Q: What does PBEsol give for Y replacing La (Y_La) in tetragonal LiLaSb2 (space group P4/nmm) (1 in every 8 substituted)?
A: The substitution energy is 0.4 eV.

Task: estimate the LDA result for a (010)-oriented surface of orthorhombic CoNiB (space group Ima2) (9.9 Å slab).
Answer: work function 4.2 eV

Q: What does PET-OMAD-S (machine-learned potential) give for a (101)-oriented surface of tetragonal Na2Au (space group I4/mcm) (6.5 Å slab)?
A: The surface formation energy is 0.4 J m⁻².

Task: estimate the PET-OMat-S (machine-learned potential) result for PdNiSi2 (space group Pmn21).
Answer: volume 14 A^3/atom

Task: estimate the PBEsol result for a (010)-oriented surface of sinoite (disilicon dinitride oxide) (5.5 Å slab).
Answer: ionisation energy 6.4 eV

Q: What does PBEsol give for orthorhombic ZnCdAl4O8 (space group Amm2)?
A: The mixing enthalpy with respect to Cmcm ZnAl2O4 and Cmcm CdAl2O4 is 5.330 meV per atom.

Task: estimate the MACE-MPA-0 (machine-learned potential) result for monoclinic SiGe3O8 (space group C2).
Answer: volume 16 A^3/atom

Task: estimate the r2SCAN result for a (110) film of boron nitride (BN) (ca. 8 Å thick, outermost boron exchanged for aluminum).
Answer: ionisation energy 2.8 eV

Q: What does SevenNet-l3i5 (machine-learned potential) give for a (10-10)-oriented surface of trigonal Mg3Cd3S3Te2Se (space group P31m) (13.0 Å slab)?
A: The surface formation energy is 0.3 J m⁻².

Task: estimate the SevenNet-0 (machine-learned potential) result for a (001)-oriented surface of nickel (Ni) (8.8 Å slab).
Answer: surface formation energy 2.0 J m⁻²
In experiments on Ni (Fm-3m), the mean surface energy is 2.28 J/m² (crystal-vapor).

Q: What does r2SCAN+rVV10 give for MgSc (space group P4/mmm) (remark: doubtful: the cell and its end members may not have kept one structure)?
A: The alloy formation energy referenced to the P63/mmc phases of scandium and magnesium is -57.15 meV per atom.

Q: What does EAM (force field) give for a (010)-oriented surface of orthorhombic CoNiCu (space group Imm2) (5.3 Å slab)?
A: The surface formation energy is 1.8 J m⁻².

Task: estimate the PBEsol result for AuCu3-type ScIn3 (remark: doubtful).
Answer: mean Fermi speed 5.948 10⁵ m/s

Q: What does r2SCAN give for Ge replacing N (Ge_N) (site 1 of 2) in orthorhombic Sc2InN3 (space group Immm) (1 in every 15 substituted)?
A: The substitution energy is 6.2 eV.

Q: What does PBE0@PBE give for a (001)-oriented surface of cassiterite (tin dioxide) (6.4 Å slab)?
A: The calculated minimum vertical band gap is 3.216 eV.
Experimentally, bulk SnO2 (tetragonal, P42/mnm) has a band gap of 3.6 eV.

Q: What does PBEsol give for monoclinic TaNbMo2As8 (space group Cm)?
A: The volume is 17 A^3/atom.

Task: estimate the PW91 result for a (111)-oriented surface of fluorite-type platinum dialuminide (17.0 Å slab).
Answer: electronic density of states near the Fermi level (within about 0.2 eV) 0.418 states/eV per atom

Task: estimate the LDA result for a neutral N vacancy (V_N) (site 1 of 6) in trigonal In2GaN3 (space group P3m1) (periodic cell with 36 atoms).
Answer: mean radial displacement of the defect's first coordination shell (positive outward) -0.101 angstrom and largest displacement magnitude among host-lattice atoms 0.141 angstrom

Task: estimate the PBE result for rhombohedral NaLiNb2O6 (space group R3).
Answer: formation enthalpy -2.6 eV atom⁻¹

Q: What does PBE+D3 give for Ba replacing K (Ba_K) (10-fold site) in rhombohedral K4HgP2 (space group R-3m) (1 in every 16 substituted)?
A: The calculated width of the largest electronic gap close to EF is 0.953 eV and the calculated highest occupied to lowest unoccupied eigenvalue gap is 0.000 eV.

Q: What does PET-OMAD-S (machine-learned potential) give for cubic tin disulfide (SnS2) (space group Fd-3m)?
A: The formation enthalpy is -0.4 eV atom⁻¹.
Experimentally, SnS2 (berndtite, P-3m1) has a formation enthalpy of -36.7 kcal/mol.

Task: estimate the PBE result for orthorhombic SnGeSi2O8 (space group Imm2).
Answer: directional harmonic mean hole mass ⟨1/mh*⟩⁻¹ 1.387 m0

Q: What does PBEsol+D3 give for a sheet of rhombohedral cadmium chloride (CdCl2) (space group R-3m) (number of layers: 2)?
A: The ionisation energy is 7.8 eV.

Task: estimate the PBEsol result for the (010) surface of KY2AgO4 (space group C2/m) (3.4 Å film).
Answer: nearest-neighbor distance averaged over all atoms 2.139 angstrom, separation of the film's two opposite outermost atomic planes 3.289 angstrom and shortest interatomic distance 2.065 angstrom